## ceria (cerium(IV) oxide) (space group Fm-3m, cubic), +1.5% uniaxial strain along [111]
DFT-PBE results
lowest Γ-point phonon frequency excluding acoustic modes (imaginary reported as negative): 247.1 cm-1
average high-frequency dielectric constant: 7.963
long-wavelength refractive index n∞ averaged over polarisation directions: 2.822
observed: unstrained CeO2 (fluorite, Fm-3m): electronic permittivity = 5.31, refractive index = 2.2 (infrared)

## ZnTlGaO4 (space group R3m, rhombohedral)
SevenNet-l3i5+D3(BJ) (machine-learned potential) results
incompressibility: 148 GPa

## LaZn2 (space group P6/mmm, hexagonal), +2.25% shear strain between [1-100] and [0001]
DFT-r2SCAN results
density of states within about 0.2 eV of the Fermi energy: 0.992 states/eV per atom
⟨vF⟩: 3.339 10⁵ m/s
E_strain: 0.275 meV per atom
shearing stress: 0.222 GPa

## Sr2SnZrO6 (space group P4/mmm, tetragonal)
MACE-MPA-0 (machine-learned potential) results
formation enthalpy: -2.85 eV atom⁻¹

## orthorhombic perovskite barium titanium oxide, -1.6% uniaxial strain along [100]
DFT-PBE results
longest center-to-vertex distance in the Ba coordination polyhedron: 3.131 Å
average transverse strain: 0.891 %

## HfTiNi2Si4 (space group Pm, monoclinic), -2% uniaxial strain along [100]
DFT-PBEsol results
remark: doubtful: the k-mesh, or the interpolation on it, may be too coarse
density of states within about 0.2 eV of the Fermi energy: 0.578 states/eV per atom

## SbVC2, 2D sheet, -1.2% biaxial strain in its plane
PET-MAD-S 1.6 (machine-learned potential) results
E_strain: 5.305 meV per atom
mean in-plane 2D stress (positive = tensile): -3.022 N/m

## B4NP3 (space group Pmm2)
GFN1-xTB (tight binding) results
calculated bandgap energy: 1.87 eV

## Mg3GeO4 (space group Cm, monoclinic)
HSE06@PBE results
calculated bandgap energy: 2.93 eV

## PbZrTa2Se8 (space group Cm, monoclinic)
AM05 results
remark: doubtful: it includes the strain energy of another functional's geometry
formation enthalpy: -0.61 eV atom⁻¹

## ordered Hf0.5Zr0.5S2, 2D sheet, +1.6% uniaxial strain along a shortest lattice vector
MACE-MPA-0 (machine-learned potential) results
E_strain: 2.196 meV per atom
uniaxial stress (tension positive): 1.107 N/m

## Al7Mo (space group Pm-3, cubic)
PET-MAD-S 1.6 (machine-learned potential) results
incompressibility: 114 GPa